Q: What does ωB97M-V/SMD//B3LYP-D4 give for the transition state in the aqueous oxidation of the Ge-Ge bond of GeH3-GeH3 (a cluster model of germanium) by H2O2 with F⁻ (3 further explicit waters, etchant at 1 mol/L, its parts already together, one-step oxidation; at this point: 2 Ge-O bonds form, Ge-Ge breaks, O-O breaks and H transfer)?
A: The Ge-Ge Wiberg bond order (bond to the leaving group) is 0.77, the IAO-derived charge of the germanium center is 0.35 e, the IAO charge on the leaving Ge is 0.35 e and the Ge-O WBO (bond being formed) is 0.26.

Task: estimate the ωB97M-V/SMD//B3LYP-D4 result for the transition state in the aqueous oxidation of the Ge-Ge bond of GeH2(GeH3)-GeH3 (a cluster model of germanium) by HO2⁻ (no further explicit waters, etchant at 1 mol/L, one-step oxidation; at this point: 2 Ge-O bonds form, Ge-Ge breaks and O-O breaks).
Answer: Ge-Ge Wiberg bond order (bond to the leaving group) 0.58, IAO-derived charge of the germanium center 0.02 e, IAO charge on the leaving Ge 0.55 e and Ge-O WBO (bond being formed) 0.21

Task: estimate the ωB97M-V/SMD//B3LYP-D4 result for the first intermediate in the aqueous cleavage of the Ge-Ge bond of GeH(GeH3)(OH)-GeH3 (a cluster model of germanium) by water (helped by NH3) (3 further explicit waters, etchant at 1 mol/L, associative path; at this point: adduct).
Answer: Ge-Ge Wiberg bond order (bond to the leaving group) 0.95, IAO-derived charge of the germanium center 0.57 e and IAO charge on the leaving Ge 0.23 e

Q: What does ωB97M-V/SMD//B3LYP-D4 give for the first transition state in the aqueous cleavage of the Ge-Ge bond of Ge(OH)F2-GeH3 (a cluster model of germanium) by OH⁻ (3 further explicit waters, etchant at 1 mol/L, associative path; at this point: Ge-O forms and 2 H transfers)?
A: The Ge-Ge Wiberg bond order (bond to the leaving group) is 0.91, the IAO-derived charge of the germanium center is 1.40 e, the IAO charge on the leaving Ge is 0.30 e and the Ge-O WBO (bond being formed) is 0.22.